Simulation summary

Task: estimate the HISS result for H interstitial in amorphous In-Ga-Zn-O (In:Ga:Zn = 5:1:6) (N = 162 atoms, sample 2, EF − E_CBM = 0, with respect to ½H2) (remark: a learned potential made the glass; not checked against measurements; includes a lasting rearrangement of the glass).
Answer: formation energy at the most stable site (charge -1, as a hydroxyl beside two trapped electrons) -0.24 eV

Task: estimate the HISS result for H_i defect in amorphous In-Ge oxide, cation ratio In:Ge = 5:1 (N = 155 atoms, sample 5, EF − E_CBM = 0, with respect to ½H2) (remark: a learned potential made the glass; not checked against measurements; includes a lasting rearrangement of the glass).
Answer: formation energy at the most stable site (charge -1, as a hydroxyl beside two trapped electrons) -0.33 eV

Task: estimate the r²SCAN result for H_i defect in amorphous In-Sn oxide, cation ratio In:Sn = 5:1 (N = 155 atoms, sample 4, EF − E_CBM = 0, with respect to ½H2) (remark: a learned potential made the glass; not checked against measurements; the trap may ionise in a larger cell; includes a lasting rearrangement of the glass).
Answer: formation energy at the most stable site (charge -1, as a hydroxyl beside two trapped electrons) -0.02 eV

Q: What does HISS give for O vacancy in amorphous In–Ga–Zn–O with a cation ratio In:Ga:Zn of 1:1:2 (N = 162 atoms, sample 1, EF − E_CBM = 0, with respect to ½O2) (remark: a learned potential made the glass; not checked against measurements; corrected for the glass's own relaxation)?
A: The formation energy at the most stable site (charge +2) is 3.39 eV.

Q: What does HSE06 (relaxed in HSE06) give for interstitial H in amorphous In-Sn-Zn oxide (In:Sn:Zn = 4:1:1) (150-atom sample no. 1, Fermi level at the conduction band minimum, against ½H2) (remark: a learned potential made the glass; not checked against measurements; includes a lasting rearrangement of the glass)?
A: The formation energy at the most stable site (charge -1, as a hydroxyl beside two trapped electrons) is 0.21 eV.

Task: estimate the HISS result for H interstitial in amorphous In-Hf-Zn-O (In:Hf:Zn = 3:1:2) (N = 145 atoms, sample 6, EF − E_CBM = 0, with respect to ½H2) (remark: a learned potential made the glass; not checked against measurements).
Answer: formation energy at the most stable site (charge +1) -0.96 eV and formation energy at the most stable site (charge -1, counting only the hydride at -1) -0.08 eV

Q: What does HISS give for interstitial H in amorphous In-Al-Zn oxide (In:Al:Zn = 3:1:2) (154-atom sample no. 6, Fermi level at the conduction band minimum, against ½H2) (remark: a learned potential made the glass; not checked against measurements)?
A: The formation energy at the most stable site (charge +1) is -0.67 eV and the formation energy at the most stable site (charge -1, counting only the hydride at -1) is 0.28 eV.

Q: What does HISS give for interstitial H in amorphous In-Ga oxide (In:Ga = 1:1) (180-atom sample no. 7, Fermi level at the conduction band minimum, against ½H2) (remark: a learned potential made the glass; not checked against measurements)?
A: The formation energy at the most stable site (charge -1, counting only the hydride at -1) is 0.47 eV.

Task: estimate the HSE06 result for interstitial H in amorphous In-Ga-Sn oxide (In:Ga:Sn = 4:1:1) (mean over samples, Fermi level at the conduction band minimum, against ½H2) (remark: a learned potential made the glass; not checked against measurements).
Answer: formation energy at the most stable site (charge +1) -1.58 eV and formation energy at the most stable site (charge -1, counting only the hydride at -1) 1.09 eV

Q: What does DD-PBE0 give for H_i defect in amorphous Ga-Zn oxide, cation ratio Ga:Zn = 1:2 (N = 156 atoms, sample 3, EF − E_CBM = 0, with respect to ½H2) (remark: a learned potential made the glass; not checked against measurements)?
A: The formation energy at the most stable site (charge -1, as a hydroxyl beside two trapped electrons) is -0.24 eV.

Task: estimate the DD-PBE0 result for hydrogen interstitial in low-density a-InGaZnO4 with a density of 4.75 g cm⁻³ (N = 168 atoms, sample 7, EF − E_CBM = 0, with respect to ½H2) (remark: a learned potential made the glass; not checked against measurements).
Answer: formation energy at the most stable site (charge -1, counting only the hydride at -1) -0.43 eV

Task: estimate the HISS result for an O vacancy in amorphous In-Zn oxide (In:Zn = 1:1) (162-atom sample no. 6, Fermi level at the conduction band minimum, against ½O2) (remark: a learned potential made the glass; not checked against measurements).
Answer: formation energy at the most stable site (charge +2) 2.76 eV

Task: estimate the HSE06 (relaxed in HSE06) result for H_i defect in amorphous In-W oxide, cation ratio In:W = 14:1 (N = 156 atoms, sample 2, EF − E_CBM = 0, with respect to ½H2) (remark: a learned potential made the glass; not checked against measurements).
Answer: formation energy at the most stable site (charge +1) -1.06 eV and formation energy at the most stable site (charge -1, counting only the hydride at -1) 0.60 eV

Task: estimate the HISS result for H_i defect in amorphous Sn-Zn oxide, cation ratio Sn:Zn = 1:2 (N = 154 atoms, sample 1, EF − E_CBM = 0, with respect to ½H2) (remark: a learned potential made the glass; not checked against measurements; includes a lasting rearrangement of the glass).
Answer: formation energy at the most stable site (charge -1, as a hydroxyl beside two trapped electrons) -0.79 eV

Task: estimate the r²SCAN result for H interstitial in amorphous In-Si-Zn-O (In:Si:Zn = 3:1:2) (N = 145 atoms, sample 3, EF − E_CBM = 0, with respect to ½H2) (remark: a learned potential made the glass; not checked against measurements; the trap may ionise in a larger cell).
Answer: formation energy at the most stable site (charge -1, as a hydroxyl beside two trapped electrons) -0.07 eV

Q: What does r²SCAN give for H_i defect in amorphous In-Ti oxide, cation ratio In:Ti = 5:1 (N = 155 atoms, sample 4, EF − E_CBM = 0, with respect to ½H2) (remark: a learned potential made the glass; not checked against measurements; includes a lasting rearrangement of the glass)?
A: The formation energy at the most stable site (charge -1, as a hydroxyl beside two trapped electrons) is 0.23 eV.